Simulation summary

Compound, Case, Functional, Remark, (+1/0) CTL above the VBM [eV], (+1/0) CTL below the CBM [eV]
α-aluminum oxide, "(Ga_Al + v_O) complex, net spin 1 μB at charge +1 and 0 μB at charge 0", HISS, one charge is never the lowest (negative U); this method missed its lab check, 3.91, 5.53